Calculated properties

YScO<sub>3</sub>(100) [Pnma] on HfGeTe<sub>4</sub>(010) [Cmc2<sub>1</sub>]; r2SCAN+rVV10 with HSE06 band edges; valence band offset (YScO<sub>3</sub> relative to HfGeTe<sub>4</sub>): -2.74 eV; conduction band offset (YScO<sub>3</sub> relative to HfGeTe<sub>4</sub>): 2.91 eV
AuBe5-type ZrNi5 [F-43m]; r2SCAN; density ρ: 8.70 g/cm³; energy relative to the most stable decomposition products: 0 meV/atom; cohesive energy (E<sub>coh</sub>): 5.13 eV atom⁻¹; density of states at the Fermi level: 0.68 per eV per atom
film of InP(100) [F-43m] on TiNiSn(100) [F-43m], coincidence cell 3; r2SCAN+rVV10; work of separation: 3.06 J/m2; shortest interatomic distance across the interface: 2.52 Å; interfacial dipole: 2.10 eV
P42/mnm MgF2(101) on Pm-3m SrMnO3(111), fit 2; r2SCAN+rVV10 with HSE06 band edges; valence band offset (MgF<sub>2</sub> relative to SrMnO<sub>3</sub>): -3.40 eV; conduction band offset (MgF<sub>2</sub> relative to SrMnO<sub>3</sub>): 4.28 eV
film of SiO<sub>2</sub>(101) [P4<sub>1</sub>2<sub>1</sub>2] on Sr<sub>3</sub>V<sub>2</sub>O<sub>8</sub>(0001) [R-3m]; r2SCAN+rVV10; work of separation: 2.14 J/m2; shortest interatomic distance across the interface: 1.59 Å; interfacial dipole: 5.39 eV
P42/mnm MnF2(101) on P42/mnm SnO2(101), fit 3; r2SCAN+rVV10; work of separation: 2.35 J/m2; shortest interatomic distance across the interface: 2.06 Å; interfacial dipole: -0.628 eV
film of BaSrTi<sub>2</sub>O<sub>6</sub>(110) [I4mm] [perovskite (100)] on ZnSb(100) [Pbca]; r2SCAN+rVV10; work of separation: 0.439 J/m2; shortest interatomic distance across the interface: 1.99 Å; interfacial dipole: -0.804 eV
film of Ta<sub>5</sub>Si<sub>3</sub>(211) [I4/mcm] on Bi<sub>2</sub>O<sub>3</sub>(11-1) [P2<sub>1</sub>/c]; r2SCAN+rVV10 (remark: this method failed a lab check: work of separation); work of separation: 2.29 J/m2
film of CrB(021) [Cmcm] on AlNbO<sub>4</sub>(001) [C2/m]; r2SCAN+rVV10 (remark: this method failed a lab check: work of separation); work of separation: 2.16 J/m2
hexagonal Y<sub>5</sub>Ge<sub>3</sub> [P6<sub>3</sub>/mcm, #193]; r2SCAN; net magnetization: 0.00 Bohr magnetons per atom
Sb<sub>3</sub>Al electrode on a-HfO<sub>2</sub>; r2SCAN (remark: a learned potential made the glass; this method failed a lab check: effective work function on HfO₂); effective work function: 3.75 eV
ZnTiO<sub>3</sub>(0001) [R-3] on MgTiO<sub>3</sub>(0001) [R-3]; r2SCAN+rVV10 with HSE06 band edges; valence band offset (ZnTiO<sub>3</sub> relative to MgTiO<sub>3</sub>): 0.0200 eV; conduction band offset (ZnTiO<sub>3</sub> relative to MgTiO<sub>3</sub>): -0.485 eV